CoIrCuTa (space group No. 47) by DFT (PBE) => E_f -0.27 eV atom⁻¹
WMoP2Cl2 (space group No. 187) by PBE+D3(BJ) => E_f -0.14 eV atom⁻¹
CuThAgS3 (space group No. 63) by optB86b-vdW (remark: doubtful: it includes the strain energy of another functional's geometry) => E_f -1.11 eV atom⁻¹
Li6CoSn2 (space group P-62m) by DFT (PBEsol) => E_f -0.06 eV atom⁻¹